{"formula": "WO3", "sg": "P-421m", "case": "at 8 GPa", "xc": "GGA-PBEsol", "H − H(P4/ncc) [meV atom⁻¹]": 30.72}